Simulation summary

| crystal | space group | method | Curie Weiss temperature [K] |
|---|---|---|---|
| Sr4MnSn3O12 | Im-3m | r²SCAN+U | -0.69 |
| Li2ZnCoF6 | R3, rhombohedral | r²SCAN+U | -0.95 |
| V3CoRh2 | Cmmm | DFT-r2SCAN | -120 |
| Ca3CrN3 | Cmcm, orthorhombic | DFT-r2SCAN | -79 |
| CsAgMnBr4 | P21/m, monoclinic | r²SCAN+U+rVV10 | -6.4 |
| Co3Cr(PO4)4 | Pm | r²SCAN+U | -180 |
| NiSnF6 | R-3, rhombohedral | r²SCAN+U | -6.5 |
| SrFe(TeO3)2 | C2/c, monoclinic | r²SCAN+U | -25 |
| Cu3MnO6 | P21/c | r²SCAN+U | -354 |
| LiTl2MnCl6 | P-3m1, trigonal | DFT-r2SCAN | 231 |
| CrSi4O10 | P-1, triclinic | r²SCAN+U | 29 |
| V2O3(OH) | Pm, monoclinic | r²SCAN+U | 109 |